DFT results

PBEsol on HSE06 geometries run on beta-gallium oxide, point defect Cd_Ga, charge 0, spin 1/2, on the Ga site with 6 O at a mean 2.00 Å, about C1 symmetry, nucleus: O with 3 Ga at 1.85 to 2.05 Å and 1 Cd at 2.21 Å, 3.07 Å from the atom with the most spin finished: isotropic ¹⁷O HFCC = -1.75 MHz, electron–nuclear dipolar coupling constant T for ¹⁷O (A∥ = A_iso + 2T) = -7.50 MHz, e²qQ/h for ¹⁷O = -2.71 MHz, integrated spin magnetization in the atom's Voronoi volume = 0.046 electrons
PBEsol on HSE06 geometries run on HZO (space group Pc), Mg_Hf–C_O pair, polar orthorhombic phase, Hf and Zr in alternate (001) planes, charge -1, spin 1/2, on the O site with 2 Hf and 1 Zr at a mean 2.11 Å, about C1 symmetry, nucleus: O with 2 Hf at 2.06 to 2.38 Å and 2 Zr at 2.14 to 2.18 Å, 2.51 Å from the atom with the most spin finished: isotropic ¹⁷O HFCC = -22.5 MHz, electron–nuclear dipolar coupling constant T for ¹⁷O (A∥ = A_iso + 2T) = -5.23 MHz, e²qQ/h for ¹⁷O = -1.25 MHz, integrated spin magnetization in the atom's Voronoi volume = 0.041 electrons